Calculated properties

The reaction O-H* + TiCl4 → O-TiCl3* + HCl (first ligand exchange) on AlN(10$\bar{1}$0) surface with one OH bonded to each topmost Al atom and one H to each topmost N atom (0.93 nm² supercell) was studied in r²SCAN+rVV10, where its zero-point correction to the adsorption energy before reaction equals 0.04 eV.
Within r²SCAN+rVV10, the etch step (*Ge)2(*SiH)Ge• + XeF2(g) → (*Ge)2(*SiH)GeF + XeF(g) (the dangling bond taking F from XeF2) on hydrogen-passivated Si$_{0.5}$Ge$_{0.5}$(100)-2×1 surface with a single H bonded to every dimer atom (1.22 nm² surface cell) (remark: one random arrangement of the alloy) is found to have a zero-point correction to the adsorption energy before reaction of 0.01 eV.
The reaction SnH4(g) → SnH3* + H* (dissociative adsorption; SnH3 goes to the Sn atom and H to the Ge atom) at the two atoms of one dimer (bare Ge and bare Sn) on H-terminated Ge(001)-(2×1) except at the reaction site (2.56 nm² surface cell) was studied in r²SCAN+rVV10, where its zero-point correction to the adsorption energy before reaction equals 0.03 eV.
Within r²SCAN+rVV10, the etch step (*O)SiCl3 + Cl2(g) → *OCl + SiCl4(g) (Cl2 breaking the last Si-O back bond; once the site has reacted with 2 HCl) on amorphous SiO$_2$ with a surface OH concentration of 4.1 × 10¹⁴ cm⁻² (Si site with initial bond lengths Si-O 1.61 Å and Si-Cl 2.01, 2.03, 2.04 Å, breaking the 1.61 Å bond, 1.45 nm² cell) (remark: one patch of a glass that a learned potential made; one site of one small amorphous model; the surface is metastable, as it has a lower form) is found to have a zero-point correction to the adsorption energy before reaction of 0.02 eV and a zero-point correction to the reaction energy (from the separated reactants to the separated products) of -0.01 eV.
The reaction Si-H* + CoCp(CO)2 → Si-Co(CO)2* + CpH (ligand exchange on a hydrogen-ended surface) on Si(100)-(2×1), with one H on each dimer atom (1.18 nm² cell) was studied in r²SCAN+rVV10, where its zero-point correction to the adsorption energy before reaction equals 0.01 eV and its zero-point correction to the reaction energy (from the separated reactants to the separated products) equals 0.01 eV.
Within r²SCAN+rVV10, the etch step *GaCl + HCl(g) → *GaCl-Cl + H (on 1 As), where Cl is shared with In (HCl splitting its H-Cl bond; once the site has reacted with 1 HCl) on clean In$_{0.5}$Ga$_{0.5}$As(110) surface (1.46 nm² surface cell) (remark: the alloy is an ordered stand-in) is found to have a zero-point correction to the adsorption energy before reaction of 0.02 eV and a zero-point correction to the reaction energy (from the separated reactants to the product) of 0.03 eV.
Within r²SCAN+rVV10, the reaction N-H* + Zr(NMe2)4 → N-Zr(NMe2)3* + HNMe2 (first ligand exchange) on TiN(111), with a full layer of NH in the places of the next N (0.93 nm² cell) is found to have a zero-point correction to the adsorption energy before reaction of 0.02 eV and a zero-point correction to the reaction energy (from the separated reactants to the separated products) of 0.02 eV.
The etch step CF4(g) → CF3 (on 3 Ta) + F (on 3 Ta) (CF4 breaking its C-F bond) on bare θ-TaN(0001), ending in Ta (0.89 nm² cell) was studied in r²SCAN+rVV10 (remark: its electronic state is in doubt; the surface is metastable, as it has a lower form), where its zero-point correction to the adsorption energy before reaction equals 0.01 eV and its zero-point correction to the reaction energy (from the separated reactants to the product) equals -0.07 eV.
The reaction AsH2C(CH3)3(g) → AsH2* + C(CH3)3* (dissociative adsorption; AsH2 goes to the As atom and C(CH3)3 to the Al atom) at two bonded surface atoms (bare Al and bare As) on clean AlAs(110) surface (1.36 nm² surface cell) was studied in r²SCAN+rVV10, where its zero-point correction to the adsorption energy before reaction equals 0.03 eV and its zero-point correction to the reaction energy (from the separated reactants to the product) equals -0.01 eV.
The etch step (*N)SiF3 + HCl(g) → *NH + SiClF3(g) (HCl breaking the last Si-N back bond; once the site has reacted with 2 HF; the site also has a dative bond to *NH2) on a-Si$_3$N$_4$ surface at coverages of 4.3 nm⁻² for NH$_2$ and 4.3 nm⁻² for NH (initial coordination shell of Si: three F at 1.61, 1.61 and 1.63 Å, two N at 1.73 and 2.15 Å, rupture of the 1.73 Å bond, supercell area 1.16 nm²) was studied in r²SCAN+rVV10 (remark: a lower adsorbed state, with the proton already passed, may exist; one patch of a glass that a learned potential made; one site of one small amorphous model; the surface is metastable, as it has a lower form), where its zero-point correction to the adsorption energy before reaction equals 0.04 eV.
The etch step *GaF + HCl(g) → *GaF-Cl + H (on 1 N), where Cl is shared with Ga (HCl splitting its H-Cl bond) on GaN(0001), with three F for every four top Ga atoms (at a site where one Ga atom starts bonded to F at 1.77, N at 1.95, N at 1.97, N at 1.97 Å, 1.05 nm² cell) was studied in r²SCAN+rVV10 (remark: the polar slab has an unscreened field), where its zero-point correction to the adsorption energy before reaction equals 0.04 eV.
Within r²SCAN+rVV10, the ligand transfer F* + CH3COCl → Cl* + CH3COF, which hands Cl to a top Al atom (originally bonded to 3 O and 3 F) on (0001) surface of fluorinated α-Al$_2$O$_3$, 15.3 F atoms/nm² (1.37 nm² surface cell) is found to have a zero-point correction to the adsorption energy before reaction of 0.02 eV.
Within r²SCAN+rVV10, the reaction Ti(NMe2)4 → Ti(NMe2)3* + NMe2* (dissociative adsorption) on adsorbate-free Ge(100) reconstructed p(2×2) with buckled dimers (1.28 nm² surface cell) (remark: a more strongly bound state lies off this path) is found to have a zero-point correction to the adsorption energy before reaction of 0.06 eV.
The ligand transfer F* + Al(CH3)3 → CH3* + AlF(CH3)2, which hands CH3 to a top In atom (originally bonded to 3 O and 3 F; already with 1 CH3 in place of as many F) on fluorinated bixbyite In2O3(111), with 3.4 F per nm² (1.78 nm² cell) was studied in r²SCAN+rVV10 (remark: the reagent may bind far more strongly at the surface's O), where its zero-point correction to the adsorption energy before reaction equals 0.02 eV.
The etch step SOCl2(g) → Cl (on 2 Zn) + SOCl (on 1 O and 1 Zn), with the surface's Zn-O formed, and Zn-O parted (SOCl2 breaking its S-Cl bond) on clean w-ZnO(10$\bar{1}$0) (1.34 nm² surface cell) was studied in r²SCAN+rVV10, where its zero-point correction to the adsorption energy before reaction equals 0.02 eV.
The etch step (*Si)3CH + Br(g) → (*Si)3C• + HBr(g) (Br• taking H) on H-terminated 4H-SiC(000$\bar{1}$), one H per top C atom (0.98 nm² surface cell) was studied in r²SCAN+rVV10 (remark: on the hexagonally stacked one of this polytype's two terraces; the gas has taken charge in one state, which semilocal DFT tends to put too low; without the halogen atom's spin-orbit coupling), where its zero-point correction to the adsorption energy before reaction equals -0.01 eV.